Computed values

## a-InGaZnO<sub>4</sub>, O atom (neighbours Ga at 1.93 Å (which has 4 O), Zn at 1.96 Å (3 O), In at 2.13 Å (5 O), In at 2.48 Å (5 O); 2.03 Å from the defect) at an O vacancy (charge +2; the missing O was bonded to 2 In and 1 Zn; nearest metals In at 1.9 Å, In at 2.3 Å, Zn at 2.4 Å, Ga at 3.4 Å and Ga at 3.5 Å), 1 eV broadening, energy scale calibrated to ZnO's measured peak
LAK with a full core hole on r2SCAN geometries results
remark: such values missed their lab check; a learned potential made the glass; includes a lasting rearrangement of the glass
X-ray absorption onset E<sub>onset</sub> at the O K edge (0.25 Mb criterion): 531.97 eV
center of gravity of the O K-edge absorption from 528 to 548 eV: 538.20 eV
position of the 1st of 2 absorption peaks at the O K edge: 533.6 eV
position of the 2nd of 2 oxygen K-edge absorption peaks: 537.7 eV